Computed values

Formula  System  Functional  Mean bond length from Ru to the ligand's carbonyl O [angstrom]  Average Ru–OH bond length [angstrom]  Average Ru–OH₂ bond length [angstrom]  Number of hydrogen bonds donated to outer-sphere water molecules  Number of HOH···solute hydrogen bonds from the outer waters
aqueous [Ru(C5H7O2)(OH)3(H2O)] complex  octahedral, triplet, ligand bound by 2 carbonyl O; ligand, in any protonation state: acetylacetonate  B3LYP-D4/C-PCM with 12 explicit outer waters  2.013  1.959  2.057  5  6